First-principles data

MgB2O4 (C2/c) / the RPA on the volume (on r2SCAN's orbitals) / V_RPA: 7.81 A^3/atom
Pt3Ru4 (R-3m), (0001) surface plane / DFT (r2SCAN) / surface energy: 1.36 J/m2
BaBePO4F (Cc) / hybrid DFT (HSE06) / calculated Eg: 8.12 eV
RhMnTi2 (Fm-3m) / DFT (r2SCAN) / V/N: 13.8 A^3/atom